Simulation summary

[PBEsol] SiGe (space group P6₃/mmc): density of states within about 0.2 eV of the Fermi energy = 0.463 states/eV per atom, modulus of rigidity (Hill average) = 30.19 GPa, Young's modulus E in the Hill approximation = 80.76 GPa, elastic tensor component C11 = 106.5 GPa, elastic tensor component C12 = 51.26 GPa, elastic tensor component C13 = 81.22 GPa
[LDA] Ni₃Ag₂CuSn₂ (space group Pmm2), +1% (001) biaxial strain: density of states within about 0.2 eV of the Fermi energy = 0.494 states/eV per atom, ΔE vs. the undeformed cell = 0.593 meV/atom, mean in-plane stress (negative in compression) = 0.526 GPa